DFT results

Pd3Sc2Y (space group P4/mmm, #123) (P = 10 GPa) was studied in PBEsol, where its electronic density of states near the Fermi level (within about 0.2 eV) equals 0.658 states/eV per atom.
MgLuPd4In2 (space group R-3m) (+1.5% uniaxial strain along [0001], other dimensions held) was studied in v2-sregTM, where its electronic density of states near the Fermi level (within about 0.2 eV) equals 0.377 states/eV per atom.
HfAgSiAs (space group P4/nmm) (on the lattice of HfCuSiAs) was studied in HSE06, where its electronic density of states near the Fermi level (within about 0.2 eV) equals 0.139 states/eV per atom.
Within LDA, Ta3Nb4 (space group R3m) (on the lattice of Ta3Mo4) is found to have an electronic density of states near the Fermi level (within about 0.2 eV) of 1.331 states/eV per atom.
CoCuSn2 (space group P-3m1, #164) was studied in PBEsol, where its electronic density of states near the Fermi level (within about 0.2 eV) equals 0.623 states/eV per atom and its average vF equals 5.716 10⁵ m/s.
Within optB86b-vdW, MoPt7 (space group P-6m2) is found to have an electronic density of states near the Fermi level (within about 0.2 eV) of 1.318 states/eV per atom.
Within HISS+SOC, AgInAl5 (space group P4/mmm) (on the lattice of AgInGa5) is found to have an electronic density of states near the Fermi level (within about 0.2 eV) of 0.241 states/eV per atom.
Within r²SCAN+SOC, Mn2RuV (space group P4/mmm, #123) (remark: not the ground state; doubtful) is found to have an electronic density of states near the Fermi level (within about 0.2 eV) of 1.052 states/eV per atom, a maximum local spin moment of 2.597 μB and a magnitude of the largest atomic orbital magnetic moment of 0.021 μB.
B4CrCuNb4 (space group P4/m, #83) was studied in HSE06, where its electronic density of states near the Fermi level (within about 0.2 eV) equals 0.166 states/eV per atom.
Within r²SCAN, TiTa3B4 (space group Pmm2) (+2.4% uniaxial strain along [001], other dimensions held) is found to have an electronic density of states near the Fermi level (within about 0.2 eV) of 0.237 states/eV per atom, an elastic strain energy of 9.875 meV atom⁻¹ and a uniaxial stress σ (positive in tension) of 11.50 GPa.
Within rMS-RPBEl, MnPd2Pt (space group P4/mmm, #123) is found to have an electronic density of states near the Fermi level (within about 0.2 eV) of 0.898 states/eV per atom, an average vF of 3.764 10⁵ m/s, a spin polarization around the Fermi energy of 2.59 % and a maximum local spin moment of 3.964 μB.
Ba2GaPd4Zn3 (space group P-4m2, #115) was studied in LDA, where its electronic density of states near the Fermi level (within about 0.2 eV) equals 0.501 states/eV per atom.
MnNi3S4 (space group P-43m, #215) (with the lattice vectors of ZnNi3S4) was studied in SOGGA, where its electronic density of states near the Fermi level (within about 0.2 eV) equals 0.587 states/eV per atom.
Within rSCAN, trigonal BaSi2 (+1.6% axial strain along [11-20] at fixed cross-section) is found to have an electronic density of states near the Fermi level (within about 0.2 eV) of 0.287 states/eV per atom and an average vF of 5.756 10⁵ m/s.
Within r²SCAN, Ga2PtSiSr (space group I4mm, #107) (P = 10 GPa) is found to have an electronic density of states near the Fermi level (within about 0.2 eV) of 0.352 states/eV per atom.
As2Ga4NP (space group R3m, #160) was studied in HSE06, where its electronic density of states near the Fermi level (within about 0.2 eV) equals 0.032 states/eV per atom.
Within r²SCAN, KNi2S2 (space group I4/mmm, #139) is found to have an electronic density of states near the Fermi level (within about 0.2 eV) of 1.127 states/eV per atom.
LaCuAg3Si2 (space group Amm2) (+3% biaxial strain in the (001) plane) was studied in r²SCAN, where its electronic density of states near the Fermi level (within about 0.2 eV) equals 0.343 states/eV per atom and its average of the two in-plane principal stresses (tension taken as positive) equals 3.173 GPa.
Within r²SCAN+D3(BJ), CuGaInO4 (space group R3m, #160) is found to have an electronic density of states near the Fermi level (within about 0.2 eV) of 0.144 states/eV per atom, a spin polarization around the Fermi energy of -94.14 % and a maximum local spin moment of 0.694 μB.
Al2Co2HfIr2Re (space group P-4m2, #115) was studied in SOGGA, where its electronic density of states near the Fermi level (within about 0.2 eV) equals 0.776 states/eV per atom, its spin polarization around the Fermi energy equals 17.37 % and its maximum local spin moment equals 0.288 μB.
CoGa2MgSr (space group P4/mmm, #123) was studied in optB88-vdW+SOC, where its electronic density of states near the Fermi level (within about 0.2 eV) equals 0.755 states/eV per atom.
Within HSE06, PSbTi2 (space group P6_3/mmc, #194) (-1% strain applied along the [11-20] axis) is found to have an electronic density of states near the Fermi level (within about 0.2 eV) of 0.270 states/eV per atom, an elastic strain energy of 0.798 meV atom⁻¹ and a uniaxial stress σ (positive in tension) of -1.477 GPa.
Within r²SCAN, ZrAgPb (space group I4/mmm) is found to have an electronic density of states near the Fermi level (within about 0.2 eV) of 0.322 states/eV per atom.
Within rVV10, PdS6Ta2 (space group C2/m, #12) (+1.5% biaxial strain parallel to (001), zero out-of-plane strain) is found to have an electronic density of states near the Fermi level (within about 0.2 eV) of 0.101 states/eV per atom, an elastic strain energy of 3.273 meV atom⁻¹ and an average of the two in-plane principal stresses (tension taken as positive) of 1.754 GPa.
Within LDA, Sc4ZrFe5 (space group P4/mmm) is found to have an electronic density of states near the Fermi level (within about 0.2 eV) of 1.220 states/eV per atom, a spin polarization around the Fermi energy of -50.41 % and a maximum local spin moment of 0.810 μB.
AlHfS2 (space group R-3m, #166) (with the lattice vectors of HfInS2) was studied in r²SCAN, where its electronic density of states near the Fermi level (within about 0.2 eV) equals 0.401 states/eV per atom, its average vF equals 5.967 10⁵ m/s, its C11 equals 91.43 GPa, its C12 equals 24.42 GPa, its C13 equals -11.21 GPa and its C33 equals 11.39 GPa.
Al5NAs2Sb2 (space group R3m) (on the lattice of Ga5NAs2Sb2) was studied in PBEsol, where its electronic density of states near the Fermi level (within about 0.2 eV) equals 0.120 states/eV per atom.
Within PBEsol, CaWMnP2 (space group I-4m2) (+2% uniaxial strain along [100]) is found to have an electronic density of states near the Fermi level (within about 0.2 eV) of 0.651 states/eV per atom, a spin polarization around the Fermi energy of -2.92 %, a maximum local spin moment of 2.315 μB, an elastic strain energy of 2.185 meV atom⁻¹ and a uniaxial stress σ (positive in tension) of 2.318 GPa.
Within HISS, LuV2 (space group P6/mmm, #191) is found to have an electronic density of states near the Fermi level (within about 0.2 eV) of 0.515 states/eV per atom and an average vF of 4.689 10⁵ m/s.
B2Pd3Yb (space group P6/mmm, #191) was studied in MS2, where its electronic density of states near the Fermi level (within about 0.2 eV) equals 0.332 states/eV per atom.
Within rev-vdW-DF2, C2NbSi (space group R3m, #160) is found to have an electronic density of states near the Fermi level (within about 0.2 eV) of 0.554 states/eV per atom and an average vF of 2.968 10⁵ m/s.
Within PBEsol, Hf5MoIr4 (space group P4/mmm) is found to have an electronic density of states near the Fermi level (within about 0.2 eV) of 0.611 states/eV per atom.